Computed values

crystal & space group & case & theory & remark & result \\
\hline
clean Mo(110) single-crystal surface & - & ordered monolayer of the carboxylic acid C8H8O2 (R-COOH → RCOO* + ½ H2, R = benzyl), 4.77 molecules per nm², 2 per cell & BEEF-vdW on rev-vdW-DF2 geometries & not checked against measurements; a carboxylate has bent over, and binds through its carbon too & monolayer formation energy per molecule from the uncoated substrate and the vapor (negative values favorable) -1.95 eV \\
reaction Ni(iPr-amd)2* → Ni(iPr-amd)* + iPr-amd* on Ni/Si-terminated NiSi(111) precovered with 1.3 N(CH3)2 per nm² & - & 1.54 nm² cell, iPr-amd: N,N'-diisopropylacetamidinate & harmonic transition-state theory on optB88-vdW//rev-vdW-DF2 & the same calculation in rev-vdW-DF2 missed its lab check on clean surfaces' barriers; the surface itself rearranges; the layer rearranges into a higher form than its reference, and a lower one may exist; DFT didn't follow the whole path; may be too fast, as any rise to the separated fragments isn't counted & log10 of the unblocked reaction probability per gas-surface encounter at 300 °C (no blocking by the layer) 0.0 \\
GaN (gallium nitride) & - & interstitial Be, charge +2, C3v symmetry, local vibrational mode: the 3rd highest of 3, 2-fold degenerate, in a phonon gap & HSE06 at r²SCAN's lattice & its lab check passed, but had no case like this & ν_harm 448 cm-1 \\
gaseous NHiPr & - & name: isopropylaminyl radical & G0W0@ωB97X-D3(BJ)//ωB97X-D3(BJ) & not checked against measurements & binding energy of occupied level 13, counted from the highest, with levels of like energy grouped 24.2 eV; binding energy of occupied level 14, counted from the highest, with levels of like energy grouped 27.3 eV; binding energy of occupied level 15, counted from the highest, with levels of like energy grouped 28.1 eV \\
indium zinc oxide (amorphous, 2 In per 1 Zn) & - & O atom (bonded to 2 In and 2 Zn; 3.13 Å from the defect) at an O vacancy holding two H (charge 0; as two H on metals; the missing O was bonded to 4 In; nearest metals In at 1.9 Å, In at 2.1 Å, In at 2.4 Å, In at 2.6 Å and In at 3.4 Å) & LAK on r²SCAN geometries & such values missed their lab check; a learned potential made the glass & C_Q(¹⁷O) 2.08 MHz \\
amorphous InGaZnO₄ cooled from the melt at 3 K/ps & - & O atom (bonded to 3 In and 1 Ga; 2.59 Å from the defect) at an O vacancy with one H 3.6 Å away (charge -1; as H on metal; the missing O was bonded to 2 In and 1 Zn; the metals nearest to the vacant site are Zn at 1.4 Å, Ga at 1.5 Å, In at 2.4 Å, Zn at 2.9 Å and Zn at 3.5 Å) & LAK on r²SCAN geometries & such values missed their lab check; a learned potential made the glass; metals trap two of the electrons, and in HSE06 such forms are almost never as stable as charge +1 & C_Q(¹⁷O) -2.09 MHz \\
4H-SiC & P63mc & Mo on Si's site, 4H polytype, charge -1, spin 3/2, on the quasi-cubic site of Si, about Cs symmetry, nucleus: Si with 4 C at 1.85 to 1.91 Å, 3.06 Å from the atom with the most spin, mean of 3 alike & DFT-HSE06 & - & Voronoi spin population of the atom 0.019 electrons; atomic s spin population ρs (PAW sphere) 0.005 electrons; p-projected spin magnetization within the atom's PAW sphere 0.006 electrons; d-projected spin magnetization within the atom's PAW sphere 0.002 electrons \\
splitting of adsorbed TaNI₄ into adsorbed TaNI₃ and one iodine adatom on the nitrogen-terminated (101̄1) plane of epsilon-phase TaN & - & - & harmonic transition-state theory on optB88-vdW//rev-vdW-DF2 & the same calculation in rev-vdW-DF2 missed its lab check on barriers & log10 of the reverse reaction rate per site in s⁻¹ at unit coverages and 300 °C 0.2 \\
the reaction Hf(N(CH3)2)4(g) + SiH3Cl(g) → HfSi(s) + 4 CH3NCH2(g) + 3 H2(g) + HCl(g) & - & - & rev-vdW-DF2 & this method missed its lab check, putting depositions too far uphill & reaction energy (electronic) 5.63 eV; reaction free energy at 200 °C with each gas at 1 bar 1.11 eV; reaction free energy at 300 °C with each gas at 1 bar 0.31 eV; reaction free energy at 400 °C with each gas at 1 bar -0.49 eV \\
aqueous cleavage of the Si-O bond of Si(OSiH3)2(O⁻)-OSiH3 (a cluster model of SiO2 in an alkali) by HF2⁻ & - & 3 further explicit waters, etchant at 1 mol/L, associative path & LC-ωPBE-D3(BJ)/SMD//B3LYP-D4 & this method missed its lab check; continuum solvation is poor at so high a charge & Gibbs free energy of the reactant complex relative to the separated reactants at 25 °C -0.6 kJ/mol; activation free energy from the separated reactants to the first transition state (Si–F bond formation) at 25 °C 22.1 kJ/mol; G(adduct intermediate) − G(separated reactants) at 25 °C -1.0 kJ/mol; free energy of the second transition state (Si–O bond breaking) relative to the isolated reactants at 25 °C 51.9 kJ/mol; ΔG(separated reactants → product complex) at 25 °C 11.7 kJ/mol \\
lone In adatom on an octahedrally coordinated (1T) SnS₂ monolayer & - & - & rev-vdW-DF2 & the same calculation in r2SCAN+rVV10 missed its lab check on barriers & minimum activation energy for surface diffusion by hopping 0.120 eV \\
tetragonal Cu-Al compound CuAl₂ & I4/mcm & Mn_Cu + F_i defect complex, θ phase structure, 96-site supercell, 4.59 Å apart, sharing no host neighbours, F beside 2 Al & DFT-r2SCAN & leaves out electrons at density maxima between the atoms & QTAIM atomic charge q(Mn) -1.91 e; QTAIM atomic charge q(F) -1.02 e \\
c-BN & - & S substitutional on N paired with a Si substitutional on B, in its lowest form at each charge & DFT-r2SCAN & the pair may not be bound; not checked against measurements & (2+/+) thermodynamic transition level above the valence band edge 3.57 eV; linear pressure coefficient of ε(+2/+1) − E_VBM 1 meV/GPa; pressure derivative of the (+2/+1) level depth below the conduction-band minimum 3 meV/GPa \\
the transition state of the gas-phase protolysis Ru(dmpd)2 + HI → Ru(dmpd)I + Hdmpd & - & singlet path, step 2 of 2; Hdmpd: 2,4-dimethyl-1,3-pentadiene, dmpd: 2,4-dimethylpentadienyl & ωB97X-D3(BJ) & - & length of the Ru–C bond that is cleaved in the reaction 2.18 Å; ruthenium-carbon bond order from Mayer analysis for the bond that the reaction breaks 2.09; length of the H–I bond that is cleaved in the reaction 2.63 Å; hydrogen-iodine bond order from Mayer analysis for the bond that the reaction breaks 0.12; separation of the ruthenium and iodine atoms between which the reaction forms a bond 3.67 Å; Ru-I Mayer bond order (bond formed by the reaction) 0.21 \\
the reaction SiH3OC(CF3)(CHC(CF3)(O))* → hfac* + SiH3* on Ir(111) & - & hfac: hexafluoroacetylacetonate & r²SCAN+rVV10//rev-vdW-DF2 & the same calculation in rev-vdW-DF2 missed its lab check; the path may rise further; it probably has a faster way to split; only an estimate, as no saddle converged; further bonds break past the saddle & ETS − EIS, with the adsorbed reactant as initial state 0.05 eV; apparent activation barrier, referenced to the gas-phase reactant -0.30 eV \\
clean GaAs(001)-β2(2×4) & - & reaction Zn(C2H5)2(g) → ZnC2H5* + C2H5* (dissociative adsorption) at the two atoms of one dimer (bare As and bare As), the dimer is a top one, 2.55 nm² cell & rev-vdW-DF2//r²SCAN+rVV10 & r2SCAN+rVV10 missed its lab check on barriers & activation barrier relative to the adsorbed state 1.22 eV; ETS − E(separated reactants) 0.69 eV; reverse barrier height Eb,rev 1.68 eV; overall reaction barrier, maximum energy rise from any state to a subsequent state 1.22 eV \\
the aqueous oxidation of the Ge-Ge bond of GeH(GeH3)2-GeH3 (a cluster model of germanium) by H2O2 with F⁻ & - & 3 further explicit waters, etchant at 1 mol/L, its parts already together, one-step oxidation & ωB97M-V/SMD//B3LYP-D4 & this method missed its lab check; ωB97M-V's barriers for Ge and SiGe are far above those from measured etch rates & ΔG‡ at 25 °C (maximum rise in G from the reactants or any prior minimum) 164.1 kJ/mol; per-bond log10 TST rate (rate in s⁻¹) for 1 M preassociated etchant at T = 25 °C -16.0 \\
cubic Ta & Im3̄m & substitutional Pd on the Ta site at the 1/2⟨111⟩ edge dislocation, Burgers vector 1/2⟨111⟩, line along ⟨112⟩, glide plane (110), one defect per 8.0 Å of line & RPBE on PBEsol geometries & the same calculation in r2SCAN missed its lab check & defect–dislocation binding energy, positive for attraction 0.30 eV \\
the aqueous cleavage of the Si-O bond of Si(OH)3-OSi(OSiH3)3 (a cluster model of SiO2) by water & - & 3 further explicit waters, in pure water, an alternative to the lowest path found, associative path & ωB97M-V/SMD//B3LYP-D4 & this method missed its lab check & ΔG‡ at 25 °C (maximum rise in G from the reactants or any prior minimum) 78.2 kJ/mol \\
solution-phase reaction Si(CH₃)₂(OSiH₃)(CH₂CH₂CF₃) + H₂O → Si(OH)(CH₃)₂(CH₂CH₂CF₃) + SiH₃(OH) (solvent: water) & - & undissociated molecules at 1 mol/L in pure water, no explicit solvent & DLPNO-CCSD(T)/CBS//B3LYP-D4 plus ωB97M-V/SMD solvation & checked against only a few measurements & Gibbs free energy of reaction at 25 °C 10.8 kJ/mol \\
orthorhombic HfO₂ (hafnium oxide) & Pca2₁ & La substitutional on Hf paired with a Ta substitutional on Hf, charge -1, spin 1/2, about C1 symmetry, nucleus: O with 1 Ta at 2.13 Å and 3 Hf at 2.14 to 2.23 Å, 2.13 Å from the atom with the most spin & DFT-HSE06 & the electron may be partly the host's own & smallest-magnitude principal value of the ¹⁷O hyperfine tensor 2.20 MHz; ¹⁷O HFC principal value Aii (second largest in magnitude) 3.02 MHz; ¹⁷O A-tensor eigenvalue of largest magnitude -8.81 MHz; core-polarization contribution to the ¹⁷O isotropic hyperfine coupling constant 1.84 MHz \\
cubic diamond (C) & - & Be on a lattice site paired with O on a lattice site, net spin 0 μB at charge 0 and 1 μB at charge -1 & DFT-r2SCAN & such energies were too low in their lab check & Eem^vert (e⁻ capture, initial q = 0) 1.53 eV; E_abs for electron photoemission to the conduction band from q = -1 (vertical) 3.26 eV; vertical emission energy for radiative capture of a hole by the defect in charge state -1 1.10 eV; vertical absorption energy for exciting a valence band electron to the defect at charge 0 2.83 eV \\
Ge(110), with one F on each top Ge atom & - & etch step (*Ge)GeF3 + Br(g) → *Ge• + GeBrF3(g) (Br• breaking the last Ge-Ge back bond; once the site has reacted with 2 F2), 1.36 nm² cell & HSE06-D3(BJ)//r²SCAN+rVV10 & not checked against measurements; other bonds change too; without the halogen atom's spin-orbit coupling & overall reaction energy, separated reactants to separated products -1.67 eV; E(adsorbed products) − E(separated reactants) -2.17 eV \\
reaction Zr(MeCp)2* + H* → Zr(MeCp)* + MeCpH* on Al-terminated D023-ZrAl3(110) & - & MeCpH: 1-methylcyclopentadiene & r²SCAN+rVV10//rev-vdW-DF2 & the same calculation in rev-vdW-DF2 missed its lab check; the saddle is only one stage's, and another may be higher; DFT didn't follow the whole path; an earlier saddle may be higher & ΔE‡ from the separately adsorbed reactants 0.78 eV \\